DFT results

## the gas-phase dissociative ionization e⁻ + P(SiH3) → P + SiH3⁺ + 2 e⁻
r2SCAN-D4//ωB97X-D3(BJ) results
remark: not checked against measurements
thermochemical onset at 0 K: 10.96 eV

## SiO⁻ formation by electron attachment to gas-phase SiOCl with loss of a neutral chlorine atom
B2GP-PLYP-D3(BJ)//ωB97X-D3(BJ) results
remark: not checked against measurements
thermochemical onset at 0 K: 1.77 eV

## gas-phase ion-pair dissociation e⁻ + ZrOBr → ZrBr⁺ + O⁻ + e⁻
ωB97M-V//ωB97X-D3(BJ) results
remark: not checked against measurements
thermochemical onset at 0 K: 12.81 eV

## gas-phase dissociative electron attachment e⁻ + Cu(acac) → Cu⁻ + acac, acac: acetylacetonato
r2SCAN-D4//ωB97X-D3(BJ) results
remark: not checked against measurements
thermochemical onset at 0 K: 2.23 eV

## gas-phase dissociative electron attachment e⁻ + HfMe(OMe) → HfMe⁻ + OCH3
CCSD(T)//ωB97X-D3(BJ) results
remark: not checked against measurements
thermochemical onset at 0 K: 5.17 eV

## the gas-phase dissociative ionization e⁻ + Hf(EtCp)(NMe2)3 → Hf(EtCp)(NMe2)2⁺ (rearranged) + NMe2 + 2 e⁻
ωB97M-V//ωB97X-D3(BJ) results
remark: not checked against measurements
thermochemical onset at 0 K: 8.78 eV

## the gas-phase ion-pair formation e⁻ + MoOFCl → MoFCl⁺ + O⁻ + e⁻
ωB97M-V//ωB97X-D3(BJ) results
remark: not checked against measurements
thermochemical onset at 0 K: 13.87 eV

## gas-phase ion-pair formation e⁻ + GaMe(NH2)2 → GaMe(NH2)⁺ + NH2⁻ + e⁻
CCSD(T)//ωB97X-D3(BJ) results
remark: not checked against measurements
thermochemical onset at 0 K: 9.53 eV

## gas-phase dissociative ionization e⁻ + AlMeBr2 → AlMeBr⁺ + Br + 2 e⁻
PBE0-D3(BJ)//ωB97X-D3(BJ) results
remark: not checked against measurements
thermochemical onset at 0 K: 11.19 eV

## the gas-phase ion-pair formation e⁻ + ZnMe(dmae) → ZnMe⁻ + dmae⁺ (rearranged) + e⁻, dmae: 2-dimethylaminoethoxo
r2SCAN-D4//ωB97X-D3(BJ) results
remark: not checked against measurements
thermochemical onset at 0 K: 8.35 eV

## gas-phase ion-pair dissociation e⁻ + TaHCl2 → TaHCl⁺ + Cl⁻ + e⁻
r2SCAN-D4//ωB97X-D3(BJ) results
remark: not checked against measurements
thermochemical onset at 0 K: 9.22 eV

## the gas-phase dissociative ionization e⁻ + MoCl(CO)5 → Mo(CO)5⁺ + Cl + 2 e⁻
ωB97M-V//ωB97X-D3(BJ) results
remark: not checked against measurements
thermochemical onset at 0 K: 10.68 eV

## gas-phase dissociative ionization e⁻ + InBr3(NCMe) → InBr3 + MeCN⁺ + 2 e⁻, NCMe: acetonitrile
B2GP-PLYP-D3(BJ)//ωB97X-D3(BJ) results
remark: not checked against measurements
thermochemical onset at 0 K: 12.96 eV

## the gas-phase ion-pair formation e⁻ + AlHEt → AlEt⁺ + H⁻ + e⁻
PBE0-D3(BJ)//ωB97X-D3(BJ) results
remark: not checked against measurements
thermochemical onset at 0 K: 8.80 eV

## reaction TaCl3(g) + e⁻ → TaCl2⁺(g) + Cl(g) + 2e⁻
B2GP-PLYP-D3(BJ)//ωB97X-D3(BJ) results
remark: not checked against measurements; a ground state's spin is unsure
thermochemical onset at 0 K: 12.58 eV

## the gas-phase dissociative ionization e⁻ + Pt(CO)2(SMe2) → Pt(CO)(SMe2) + CO⁺ + 2 e⁻
B2GP-PLYP-D3(BJ)//ωB97X-D3(BJ) results
remark: not checked against measurements
thermochemical onset at 0 K: 14.94 eV

## the gas-phase dissociative ionization e⁻ + TeBr2 → TeBr⁺ + Br + 2 e⁻
ωB97M-V//ωB97X-D3(BJ) results
remark: not checked against measurements
thermochemical onset at 0 K: 10.65 eV

## the gas-phase dissociative electron attachment e⁻ + InCl2(OH) → InCl2 + OH⁻
CCSD(T)//ωB97X-D3(BJ) results
remark: not checked against measurements
thermochemical onset at 0 K: 1.78 eV

## reaction MoCl(CO)2(g) + e⁻ → Mo(CO)2(g) + Cl⁻(g)
B2GP-PLYP-D3(BJ)//ωB97X-D3(BJ) results
remark: not checked against measurements; a ground state's spin is unsure
thermochemical onset at 0 K: 0.66 eV

## TaI⁻ formation by electron attachment to gas-phase TaI2 with loss of a neutral iodine atom
CCSD(T)//ωB97X-D3(BJ) results
remark: not checked against measurements; includes a large, rough spin-orbit shift; a ground state's spin is unsure
thermochemical onset at 0 K: 2.10 eV

## the gas-phase dissociative electron attachment e⁻ + FeCpH(CO) → FeCp(CO)⁻ + H
PBE0-D3(BJ)//ωB97X-D3(BJ) results
remark: not checked against measurements
thermochemical onset at 0 K: 1.53 eV

## the gas-phase dissociative ionization e⁻ + SiHCl2I → SiHClI⁺ + Cl + 2 e⁻
B2GP-PLYP-D3(BJ)//ωB97X-D3(BJ) results
remark: not checked against measurements
thermochemical onset at 0 K: 12.04 eV

## the gas-phase dissociative ionization e⁻ + SnMeCl2 → SnCl2 + CH3⁺ + 2 e⁻
r2SCAN-D4//ωB97X-D3(BJ) results
remark: not checked against measurements
thermochemical onset at 0 K: 11.06 eV

## gas-phase dissociative electron attachment e⁻ + n-Si4H10 → SiH3SiH2SiH2 + SiH3⁻, parent molecule: tetrasilane
CCSD(T)//ωB97X-D3(BJ) results
remark: not checked against measurements
thermochemical onset at 0 K: 1.80 eV

## reaction WCl4Br(g) + e⁻ → WCl4(g) + Br⁻(g)
r2SCAN-D4//ωB97X-D3(BJ) results
remark: not checked against measurements
thermochemical onset at 0 K: -1.01 eV

## the gas-phase dissociative ionization e⁻ + NHtBu → (CH3)2CNH⁺ + CH3 + 2 e⁻, parent molecule: tert-butylaminyl radical
B2GP-PLYP-D3(BJ)//ωB97X-D3(BJ) results
remark: not checked against measurements
thermochemical onset at 0 K: 9.55 eV

## gas-phase ion-pair dissociation e⁻ + CdCl2 → CdCl⁺ + Cl⁻ + e⁻
ωB97M-V//ωB97X-D3(BJ) results
remark: not checked against measurements
thermochemical onset at 0 K: 8.91 eV

## gas-phase dissociative ionization e⁻ + GeMe2Br2 → GeMe2Br + Br⁺ + 2 e⁻
B2GP-PLYP-D3(BJ)//ωB97X-D3(BJ) results
remark: not checked against measurements
thermochemical onset at 0 K: 15.31 eV

## the gas-phase dissociative electron attachment e⁻ + Zr(NH2)2(NMe2) → Zr(NH2)2 + NMe2⁻
B2GP-PLYP-D3(BJ)//ωB97X-D3(BJ) results
remark: not checked against measurements; a ground state's spin is unsure
thermochemical onset at 0 K: 3.69 eV

## CrCl⁻ formation by electron attachment to gas-phase CrOCl with loss of a neutral oxygen atom
CCSD(T)//ωB97X-D3(BJ) results
remark: not checked against measurements; some of this molecule's thresholds have a large triples correction; a ground state's spin is unsure
thermochemical onset at 0 K: 4.08 eV

## dissociative electron capture by CHF2CF2 in the gas phase giving CHF2 + CF2⁻, parent molecule: 1,1,2,2-tetrafluoroethyl radical
r2SCAN-D4//ωB97X-D3(BJ) results
remark: not checked against measurements
thermochemical onset at 0 K: 2.04 eV

## dissociative ionization of gaseous WO2I2 into WO2I + I⁺ + 2 e⁻ by electron impact
CCSD(T)//ωB97X-D3(BJ) results
remark: not checked against measurements; some of this molecule's thresholds have a large triples correction; includes a large, rough spin-orbit shift
thermochemical onset at 0 K: 13.45 eV